Calculated properties

NbI3 (No. 193) by optB88-vdW//rev-vdW-DF2 (remark: not checked against measurements; has imaginary modes; open d shells are described poorly without a U) => ΔHf(298 K) from Nb(s) and I2(g, 1 bar), harmonic approximation -0.796 eV per atom
MoZn6 (No. 225) by r2SCAN+rVV10//rev-vdW-DF2 (remark: not checked against measurements) => enthalpy of formation at 298 K (harmonic approximation) -0.028 eV per atom
β1-NiZn (P4/mmm) by optB88-vdW//rev-vdW-DF2 (remark: not checked against measurements) => enthalpy of formation at 298 K (harmonic approximation) -0.255 eV per atom
MnP-type RuP by r2SCAN+rVV10//rev-vdW-DF2 (remark: not checked against measurements; has imaginary modes) => harmonic formation enthalpy at 298 K relative to solid Ru and black P -0.640 eV per atom